Relaxed structures from a DFT study of interstitial H near the interface of amorphous HfO2 on amorphous Al2O3

They can include metastable forms and reference structures, such as a clean host or a free molecule. Learned potentials proposed many of the starting structures, and made any amorphous part.

A periodic cell (Al104HHf80O316, net moment 1 μB), relaxed in HSE06:
501
Lattice="11 11 0 -11 11 0 0 0 23.3476" pbc="T T T"
Al 3.312 7.174 0.019
Al 3.313 18.174 0.021
O 0.759 4.529 0.147
O 0.762 15.525 0.151
Hf 0.05 17.559 0.248
Hf 0.042 6.565 0.255
Hf 1.201 9.526 0.327
Hf 1.195 20.519 0.337
Hf -6.299 13.296 0.433
Hf 4.704 13.287 0.433
O -1.321 3.073 0.5
O 3.76 5.464 0.523
O -8.588 11.185 0.516
O 2.415 11.193 0.508
O -1.323 14.075 0.512
O 3.764 16.466 0.527
O -3.872 7.272 0.598
O 7.135 7.267 0.605
Hf -2.831 12.841 0.796
Hf 8.175 12.841 0.797
Hf -6.482 10.004 0.975
Hf 4.52 9.999 0.975
Hf 8.068 8.948 1.08
Hf -2.943 8.954 1.086
O -0.953 19.223 1.149
O 1.738 7.631 1.159
O -0.968 8.222 1.155
O 1.743 18.624 1.159
O -6.578 7.832 1.334
O 4.421 7.827 1.334
O -2.409 10.987 1.467
O 8.593 10.983 1.463
O -3.54 4.989 1.582
O -3.537 15.983 1.586
O 1.004 1.954 1.675
O 1.005 12.96 1.675
O -4.689 9.834 1.816
O 6.317 9.826 1.802
Hf -5.649 5.81 1.856
Hf 5.343 5.815 1.86
O -0.831 5.62 1.997
O -6.606 12.136 1.988
O 4.4 12.127 1.99
O 5.058 14.744 1.953
O -5.947 14.752 1.954
O -0.821 16.636 2.007
Hf 0.075 3.778 2.147
Hf 0.073 14.78 2.16
O 0.842 9.917 2.314
O 0.85 20.885 2.332
O -7.596 9.932 2.627
O 3.39 9.925 2.617
O -3.964 12.755 2.581
O 7.052 12.752 2.598
Hf -8.65 11.732 2.747
Hf 2.346 11.733 2.746
O 1.621 4.434 3.071
Hf 2.88 7.988 3.066
Hf -0.364 8.427 3.146
O 1.632 15.428 3.06
Hf 2.899 18.991 3.066
Hf -0.346 19.357 3.143
O 8.442 9.035 3.159
O -2.562 9.052 3.166
Hf -2.564 5.262 3.32
O 3.88 6.264 3.311
Hf -2.572 16.259 3.327
O 3.899 17.268 3.317
Hf -3.611 10.91 3.385
Hf 7.39 10.893 3.371
O -1.464 3.47 3.506
O -4.401 6.459 3.488
O -1.454 14.488 3.544
O -4.41 17.456 3.495
O 1.134 7.262 3.703
Hf -5.696 13.627 3.661
Hf 5.305 13.628 3.664
O 1.171 18.214 3.692
O -7.506 12.825 4.127
O 3.496 12.819 4.128
O -1.582 6.972 4.151
O -1.585 17.961 4.174
O -3.908 3.952 4.327
O -3.903 14.957 4.337
O -9.724 11.851 4.443
O 1.265 11.871 4.44
O -2.02 11.585 4.475
O 8.978 11.562 4.471
Hf 2.632 5.122 4.622
O -6.47 15.224 4.617
O 4.52 15.224 4.608
Hf 2.616 16.147 4.615
Hf -3.527 7.922 4.728
Hf 7.463 7.926 4.728
O 6.364 9.742 4.722
O -4.605 9.748 4.756
O -7.752 8.526 4.939
O 3.241 8.535 4.932
O -0.254 9.201 4.981
Hf 8.403 13.505 5.041
O -0.236 20.156 4.976
O -4.532 12.543 5.117
O 6.472 12.542 5.138
Hf -2.61 13.514 5.085
Hf -0.226 11.142 5.496
Hf 10.777 11.104 5.479
O 1.92 3.489 5.575
Hf -5.275 5.546 5.635
O 1.9 14.507 5.562
O -3.24 6.023 5.725
Hf -5.283 16.552 5.659
O -3.254 17.04 5.748
O -5.223 7.574 5.862
O 5.774 7.583 5.874
O 1.329 6.031 6.03
Hf -0.457 7.154 6.033
Hf -6.344 9.269 6.034
Hf 4.648 9.273 6.024
O 1.329 17.05 6.038
O -0.936 5.031 6.067
O -6.806 11.253 6.071
O 4.188 11.256 6.088
Hf -8.356 12.609 6.095
Hf 2.644 12.631 6.092
O -0.943 16.096 6.136
Hf -0.472 18.184 6.082
O -0.704 2.066 6.177
O -2.396 8.557 6.221
O 8.578 8.6 6.215
O -0.725 13.085 6.227
O 3.809 5.889 6.44
O 3.818 16.86 6.462
O -9.578 11.009 6.816
O 1.418 11.032 6.826
O -2.886 3.147 6.904
O -2.906 14.188 6.932
Hf 0.64 4.106 7.004
O -6.631 13.808 7.016
O 4.358 13.801 6.991
Hf 0.635 15.114 7.012
Hf -5.347 12.22 7.205
Hf 5.657 12.227 7.193
O 0.922 8.21 7.278
O 0.917 19.205 7.309
O -1.1 10.61 7.421
O 9.909 10.615 7.404
O -4.711 4.986 7.503
Hf -2.553 5.083 7.452
Hf -3.067 9.815 7.539
O -3.275 11.823 7.45
O 7.731 11.807 7.516
O -4.73 16.016 7.537
Hf -2.575 16.121 7.476
Hf 2.533 6.952 7.639
Hf 7.928 9.826 7.576
Hf 2.547 17.954 7.646
O -5.113 10.105 7.68
O 5.888 10.104 7.685
O 1.62 2.405 7.83
O -1.321 6.824 7.817
O -7.291 8.682 7.839
O 3.7 8.682 7.836
O 1.642 13.442 7.819
O -1.408 17.94 7.861
Hf -1.562 1.779 8.078
Hf -1.604 12.768 8.139
Hf 0.638 9.932 8.343
O -0.916 3.785 8.405
O 1.542 5.298 8.377
O -0.932 14.819 8.421
O 1.522 16.316 8.387
Hf 0.665 20.941 8.36
Hf 4.884 15.03 8.61
O -7.115 11.762 8.653
O 3.872 11.77 8.677
Hf -6.095 15.004 8.657
O 5.991 13.352 8.932
O -4.987 13.329 8.953
O -2.757 8.912 9.209
O 4.136 5.88 9.331
O 0.067 11.875 9.336
O 4.141 16.891 9.316
O 0.011 0.795 9.364
O 8.378 9.248 9.376
Hf -6.685 9.904 9.433
Hf 4.276 9.908 9.422
O -2.613 5.442 9.51
O -2.629 16.511 9.531
Hf -8.75 12.643 9.604
Hf 2.198 12.634 9.598
O 3.2 3.499 9.696
O -8.859 10.324 9.745
O 2.112 10.318 9.743
O 3.194 14.497 9.685
Hf -1.576 7.274 9.812
O 2.179 7.288 9.889
O -0.038 8.683 9.882
O 2.209 18.297 9.901
Hf -1.578 18.374 9.863
O -0.01 19.697 9.913
O -2.1 2.158 9.99
O -5.21 8.459 10.043
O 5.788 8.457 10.029
O -2.125 13.252 10.032
Hf 2.191 5.224 10.278
Hf 2.227 16.238 10.27
O -5.092 10.928 10.393
O 5.829 10.946 10.446
Hf -1.401 4.035 10.513
Hf -1.416 15.136 10.467
O 0.798 3.781 10.553
O 0.769 14.849 10.587
O -5.351 14.953 10.808
O 5.615 14.988 10.793
Hf -6.417 7.132 10.882
Hf 4.56 7.114 10.879
Hf -5.339 12.853 10.915
Hf 5.545 12.9 10.872
O -0.469 6.009 11
Hf -3.617 9.636 10.995
O -0.514 17.088 11.031
Hf 7.238 9.62 11.074
O -7.37 8.927 11.234
O 3.609 8.913 11.213
Hf -0.86 11.724 11.232
O -7.236 12.467 11.245
Hf -0.791 0.837 11.29
Hf 1.499 8.838 11.301
O 3.666 12.482 11.251
Hf 1.53 19.874 11.339
O -2.554 7.878 11.487
O -2.639 18.886 11.5
O 1.313 1.443 11.568
O 1.228 12.478 11.589
O 8.258 11.27 11.762
O -2.821 11.342 11.866
O -2.742 4.41 12.036
Al -4.466 4.742 12.047
O 3.205 5.963 12.001
O -4.818 6.49 12.018
O 6.151 6.474 12.033
O 3.205 16.949 12.007
O -0.812 2.687 12.112
O -0.039 10.079 12.104
O -0.84 13.755 12.127
O -2.735 15.457 12.064
Al -4.474 15.729 12.075
O -0.003 21.11 12.106
Al 0.89 3.165 12.218
Al 0.904 14.202 12.223
Al -8.243 12.2 12.717
Al 2.704 12.204 12.731
O 6.452 13.063 12.679
Al -0.258 6.248 12.751
O 1.105 7.431 12.813
O -4.548 13.098 12.777
Al -0.26 17.28 12.781
O 1.117 18.435 12.832
Al -3.481 7.353 12.944
H -1.46 13.929 12.891
O -4.095 9.116 12.963
O 6.814 9.092 13.001
Al -3.526 18.342 12.975
O 0.654 4.76 13.099
O 0.588 15.758 13.146
O -8.87 10.46 13.221
O 2.102 10.479 13.232
Al 8.115 12.323 13.313
O 2.247 2.892 13.36
Al -2.922 12.271 13.394
O 2.228 13.91 13.378
O -1.926 6.313 13.552
Al 2.724 6.614 13.621
O -1.941 17.364 13.585
Al 2.741 17.605 13.626
O -6.756 11.635 13.662
O 4.226 11.651 13.65
O 9.819 11.721 13.678
O -1.164 11.759 13.688
O -4.418 4.584 13.84
Al -10.662 10.665 13.87
Al 0.326 10.663 13.868
O -4.421 15.593 13.875
Al -2.63 4.536 13.957
O -7.472 8.191 14.002
O 3.519 8.204 14.002
Al -2.65 15.626 13.999
Al -5.404 12.538 14.24
Al 5.617 12.543 14.181
O -2.257 13.858 14.162
O -2.374 2.8 14.278
Al -7.433 10.013 14.267
Al 3.559 10.027 14.264
O 4.365 5.879 14.478
O 7.011 11.472 14.513
O 4.377 16.868 14.476
Al -4.172 9.675 14.645
O -4.001 11.469 14.598
Al 1.509 4.08 14.67
O -4.247 7.329 14.718
O 6.75 7.304 14.743
Al 6.821 9.712 14.665
Al 1.516 15.082 14.703
O 0.854 1.194 14.89
Al -0.789 2.107 14.899
O 0.866 12.183 14.933
Al -6.111 7.533 15.014
Al 4.88 7.544 15.019
Al -0.732 13.089 14.973
O 1.94 5.833 15.068
Al -5.633 15.625 15.137
Al 5.39 15.61 15.116
O 1.953 16.828 15.076
O -0.202 9.636 15.209
O -0.184 20.627 15.21
O -0.182 3.805 15.336
O -5.831 9.491 15.279
O 5.168 9.5 15.289
O -5.797 13.82 15.406
O 5.225 13.803 15.377
O -0.155 14.78 15.401
O -2.787 9.169 15.627
O 8.218 9.181 15.614
O -2.589 5.199 15.788
O -7.939 10.808 15.782
O 3.069 10.805 15.788
O -2.573 16.176 15.804
Al -2.803 7.291 15.88
Al -2.796 18.319 15.887
O 2.386 3.195 15.986
Al -8.819 12.343 16.035
O 2.416 14.19 15.997
Al 2.211 12.341 16.053
O -1.032 7.074 16.202
O -1.03 18.072 16.212
Al 9.327 10.414 16.341
O -1.421 12.208 16.315
O 9.637 12.209 16.313
Al -0.771 5.175 16.426
Al -1.704 10.401 16.361
Al 0.039 8.453 16.498
Al -0.756 16.178 16.457
Al 0.05 19.448 16.504
O -6.691 7.341 16.68
O 4.316 7.355 16.684
Al 2.242 6.25 16.804
Al 2.275 17.256 16.813
O -5.159 15.897 16.883
O 5.845 15.881 16.869
Al -6.661 10.314 17
Al 4.347 10.306 17.001
O 1.61 7.92 17.146
Al 5.506 13.406 17.148
Al -5.511 13.415 17.169
O 1.621 18.921 17.15
Al -3.371 4.658 17.324
O -5.713 11.742 17.316
O 5.296 11.734 17.317
Al -3.379 15.675 17.343
O 0.703 5.501 17.35
O 7.246 13.849 17.356
O -3.765 13.858 17.359
O 0.724 16.51 17.363
O -3.647 7.162 17.478
O -3.635 18.155 17.482
O -0.653 9.705 17.629
O -2.998 10.963 17.625
O 8.016 10.974 17.601
Al -2.527 12.643 17.581
Al 8.508 12.652 17.556
O -0.65 20.698 17.627
O -8.525 12.553 17.743
Al 2.522 3.391 17.777
Al -5.386 7.625 17.807
Al 5.622 7.627 17.808
O 2.486 12.55 17.759
Al 2.543 14.389 17.789
O -1.427 4.376 17.928
O 3.177 5.18 17.881
O 3.191 16.176 17.897
O -5.478 9.345 18.019
O 5.537 9.345 18.019
O -1.415 15.388 17.952
O -8.043 10.076 18.203
O 2.961 10.069 18.205
Al 4.882 4.996 18.448
O -6.608 14.181 18.413
O 4.41 14.171 18.407
Al 4.903 15.984 18.445
Al 2.111 8.658 18.681
Al -4.134 10.241 18.711
Al 6.88 10.255 18.694
Al 2.114 19.662 18.685
O 1.159 3.55 18.948
Al 0.143 5.053 19.031
O 1.169 14.546 18.953
Al 0.158 16.05 19.041
O -1.87 2.051 19.125
O -3.39 5.124 19.062
O -1.876 13.054 19.13
O -3.384 16.13 19.079
O -5.681 6.586 19.168
O 5.315 6.591 19.169
Al -0.305 10.381 19.236
Al -8.317 11.516 19.246
Al -0.307 21.381 19.23
Al -2.995 6.965 19.265
Al 2.69 11.509 19.254
Al -2.984 17.974 19.272
O -1.272 6.868 19.504
O -3.351 8.854 19.505
O 7.661 8.864 19.495
O -1.265 17.875 19.514
Al -2.187 3.837 19.576
O -10.144 11.638 19.554
O 0.86 11.635 19.561
Al -2.18 14.843 19.589
O 0.669 8.985 19.667
O 0.674 19.99 19.669
O 3.051 7.93 19.948
O 3.056 18.931 19.947
O 1.117 6.258 19.961
O 1.123 17.259 19.969
O -4.299 11.434 20.088
O 6.708 11.432 20.084
Al 1 2.313 20.196
Al 1.009 13.31 20.203
O -8.248 13.004 20.277
O 2.759 13 20.285
O 5.353 15.444 20.264
O -5.653 15.45 20.263
O -1.554 10.785 20.385
O 9.45 10.786 20.385
Al -7.029 14.227 20.389
Al 3.98 14.223 20.391
O -0.742 4.227 20.541
Al 0.001 7.554 20.457
O -7.22 10.657 20.535
O 3.785 10.653 20.535
Al -2.738 12.283 20.529
Al 8.266 12.284 20.523
Al 0.01 18.559 20.46
O -0.732 15.224 20.551
Al 2.687 6.325 20.785
O 7.831 14.042 20.847
Al 2.697 17.323 20.785
O -3.169 14.043 20.851
Al -5.276 6.096 20.978
Al 5.726 6.103 20.976
O -3.735 6.983 20.993
O -3.736 17.995 20.988
O 2.982 4.55 21.12
Al -7.019 8.902 21.14
Al 3.985 8.898 21.138
O 2.99 15.546 21.123
Al -3.752 8.718 21.213
Al 7.255 8.731 21.203
Al -5.718 11.319 21.25
Al 5.289 11.313 21.248
O -5.934 13.259 21.414
O 5.072 13.254 21.418
O -5.335 9.385 21.523
O 5.67 9.385 21.519
Al -4.615 14.503 21.636
Al 6.389 14.498 21.639
O -6.673 6.979 21.711
O 4.326 6.981 21.71
O 0.493 2.431 21.908
O 0.496 13.429 21.913
Al -1.463 10.633 22.131
Al 9.541 10.639 22.131
O 0.058 8.087 22.164
O 0.069 19.088 22.166
O -2.522 12.021 22.3
O 8.479 12.022 22.299
Al -0.62 3.885 22.352
O -4.6 5.106 22.4
O 1.943 6.367 22.43
O -2.621 9.323 22.434
O 8.387 9.322 22.429
Al -0.616 14.88 22.361
O -4.595 16.111 22.395
O 1.947 17.362 22.43
O -1.556 5.545 22.72
O -1.554 16.541 22.726
O -7.87 8.982 22.781
O 3.134 8.983 22.78
Al 2.51 4.585 22.896
O -10.926 10.96 22.878
O 0.072 10.955 22.872
Al 2.516 15.585 22.899
O -5.823 11.403 23.026
O 5.179 11.397 23.024
O -8.162 13.824 23.227
O 2.843 13.826 23.23
Al 1.359 1.582 23.282
Al -3.223 5.739 23.328
Al 1.367 12.591 23.286
O -4.376 13.738 23.288
O 6.628 13.732 23.293
Al -3.221 16.734 23.333
